Y6GeTe3Se2 (C2/m) / r²SCAN / near-Fermi-level density of states (DOS, window half-width ≈ 0.4 eV): 0.398 states/eV per atom
Cu3AsS4 (I-42m), Au substituting for Cu (site 1 of 2), 1 in 12 / PBEsol+D3(BJ) / near-Fermi-level density of states (DOS, window half-width ≈ 0.4 eV): 0.261 states/eV per atom
MgLa2Cu4Si3 (P-4m2), In substituting for Mg, 1 in 4 / GGA-PBEsol / near-Fermi-level density of states (DOS, window half-width ≈ 0.4 eV): 0.411 states/eV per atom
Al4Hf2ZrC6 (R3m), lead incorporated on the aluminum sublattice (site 3 of 4), 1-in-16 replacement / r2SCAN+SOC / near-Fermi-level density of states (DOS, window half-width ≈ 0.4 eV): 0.108 states/eV per atom
Ag7Cu2 (R-3), neutral silver vacancy (next to 6 Ag and 6 Cu), simulation box of 36 atoms / GGA-PBEsol (remark: doubtful) / near-Fermi-level density of states (DOS, window half-width ≈ 0.4 eV): 0.261 states/eV per atom
MgLa2Sn8 (P4/mmm), neutral tin vacancy (site 2 of 3), simulation box of 33 atoms / r²SCAN / near-Fermi-level density of states (DOS, window half-width ≈ 0.4 eV): 0.516 states/eV per atom
HfFePd6 (P63/mmc), neutral hafnium vacancy, simulation box of 32 atoms / GGA-PBEsol / near-Fermi-level density of states (DOS, window half-width ≈ 0.4 eV): 0.816 states/eV per atom / electron spin polarization in an energy window around EF: -14.73 % / net μ_spin per cell: 16 μ_B / maximum spin magnetic moment on a single atom: 3.372 μ_B
HfNb2WC3 (R3m) / r2SCAN+SOC / near-Fermi-level density of states (DOS, window half-width ≈ 0.4 eV): 0.338 states/eV per atom
Ni6AgS8 (R-3) / r2SCAN+rVV10 / near-Fermi-level density of states (DOS, window half-width ≈ 0.4 eV): 0.530 states/eV per atom
Sc2HfN2 (R-3m), yttrium incorporated on the scandium sublattice, 1-in-14 replacement / r2SCAN+rVV10+SOC / near-Fermi-level density of states (DOS, window half-width ≈ 0.4 eV): 0.526 states/eV per atom
Ca2Cu4GaSi3 (P-4m2), neutral copper vacancy (site 3 of 3), simulation box of 30 atoms / r2SCAN+SOC / near-Fermi-level density of states (DOS, window half-width ≈ 0.4 eV): 0.372 states/eV per atom
FeSn2 (Fmmm), arsenic incorporated on the iron sublattice, 1-in-12 replacement / r²SCAN / near-Fermi-level density of states (DOS, window half-width ≈ 0.4 eV): 0.486 states/eV per atom / electron spin polarization in an energy window around EF: 0.00 % / net μ_spin per cell: 2.556 μ_B / maximum spin magnetic moment on a single atom: 2.712 μ_B
La5Ge2Sb (Fmmm), neutral native germanium interstitial, simulation box of 32 atoms / LDA / near-Fermi-level density of states (DOS, window half-width ≈ 0.4 eV): 0.955 states/eV per atom
Ca2FeN2 (C2/m) / optB88-vdW (remark: not the ground state) / near-Fermi-level density of states (DOS, window half-width ≈ 0.4 eV): 0.355 states/eV per atom / electron spin polarization in an energy window around EF: -4.80 % / maximum spin magnetic moment on a single atom: 1.570 μ_B
Ta2Nb4CN5 (P-6m2), phosphorus incorporated on the nitrogen sublattice (site 1 of 3), 1-in-20 replacement / GGA-PBEsol / near-Fermi-level density of states (DOS, window half-width ≈ 0.4 eV): 0.304 states/eV per atom
Cu2C3S3 (P-1) / HSE12s / near-Fermi-level density of states (DOS, window half-width ≈ 0.4 eV): 0.126 states/eV per atom
Ni4AlGe (Pmc21) / HSE06 / near-Fermi-level density of states (DOS, window half-width ≈ 0.4 eV): 0.292 states/eV per atom
MgAu8Al2 (P-1), neutral aluminum-on-gold antisite (13-fold site), simulation box of 33 atoms / GGA-PBEsol / near-Fermi-level density of states (DOS, window half-width ≈ 0.4 eV): 0.233 states/eV per atom
Ba4Sn2SiGe9 (Cm) / HSE12s / near-Fermi-level density of states (DOS, window half-width ≈ 0.4 eV): 0.351 states/eV per atom
Ta2N (P-31m), Ga substituting for Ta, 5.56% Ga / mBEEF / near-Fermi-level density of states (DOS, window half-width ≈ 0.4 eV): 0.336 states/eV per atom
Rh2Ir3Pt3 (C222) / HSE06 / near-Fermi-level density of states (DOS, window half-width ≈ 0.4 eV): 0.874 states/eV per atom / isotropic shear modulus μ (Hill approximation): 159.0 GPa / Hill-averaged Young's modulus: 410.7 GPa / highest Γ-point phonon frequency of the simulation cell: 228.5 cm⁻¹ / energy of mixing ΔE_mix (reference states: RhPt3 and RhIr3, both in space group I4/mmm): 32.08 meV/atom / VRH Poisson's ratio: 0.292
AlGa2PAs2 (C2/m) / r2SCAN+D3(BJ) / near-Fermi-level density of states (DOS, window half-width ≈ 0.4 eV): 0.420 states/eV per atom / energy of mixing ΔE_mix (reference states: Al3PAs2 and Ga3PAs2, both in space group Immm): 13.31 meV/atom
SnGe14C (P3m1), neutral Ge vacancy (site 13 of 14), 48-atom cell / r2SCAN+SOC / near-Fermi-level density of states (DOS, window half-width ≈ 0.4 eV): 0.196 states/eV per atom
Ag5BiTe6 (C2/m), neutral tellurium-on-silver antisite (site 1 of 3), simulation box of 36 atoms / r²SCAN / near-Fermi-level density of states (DOS, window half-width ≈ 0.4 eV): 0.492 states/eV per atom